Calculated properties

crystal & space group & system & lab value & theory & result \\
\hline
TiTaCN & P3m1 & - & - & revPBE & density of states within about 0.2 eV of the Fermi level 0.283 states/eV per atom; mean Fermi velocity 4.073 10⁵ m/s \\
hexagonal graphite (C) & - & -4.5% uniaxial strain along [11-20] & unstrained C (graphite, P63/mmc): band gap 0.0 eV (0 K) & hybrid DFT (HSE06) & computed band gap 0.00 eV \\